Computed values

At the HSE level, AlGaMgS3Se in Cm shows an optical transition energy (median) of 7.499 eV.
At the PET-OMat-S+D3(BJ) (machine-learned potential) level, a Bi dopant on a Se site (BiSe) (site 2 of 3) in HfPt2S3Se3 in P3m1 (1 of 12 replaced) shows an energy of substitution of 2.43 eV.